Calculations on Rb3BeCl5 (I4/mcm) with r2SCAN+rVV10 shifted to the HSE06 gap yield an E_onset (direct absorption, α = 1/μm) of 6.78 eV, a theoretical absorption onset relative to the band gap of 0.16 eV, an E_onset (direct absorption, α = 10/μm) of 7.87 eV, an α_dir(589 nm) of 0.00 per μm and an ideal solar cell efficiency for a 0.5 μm thick absorber with direct absorption only of 0.0 %.
With r2SCAN, we obtain for InZn2RhBa (P4/mmm) an interband part of Im ε(ω) at a photon energy of 0.5 eV of 7.1, an interband part of Im ε(ω) at a photon energy of 0.75 eV of 6.8, an interband part of Im ε(ω) at a photon energy of 1 eV of 12, an interband part of Im ε(ω) at a photon energy of 1.25 eV of 8.3, an interband part of Im ε(ω) at a photon energy of 1.5 eV of 7.2 and an interband part of Im ε(ω) at a photon energy of 2 eV of 13.
Calculations on Al5Pd3Ca2 (Ibam) with r2SCAN yield a number of electrons in occupied 4d states per Pd atom of 9.4, a Pd 4d-band center vs. EF (occupied states) of -3.80 eV, a number of electrons in occupied 3p states per Al atom of 2.3 and an Al 3p-band center vs. EF (occupied states) of -2.83 eV.
Calculations on Na2Ni3P2O10H2 (C2/m) with HSE06 yield a maximum magnitude of the atomic-sphere moment μ(Ni) of 1.71 μB.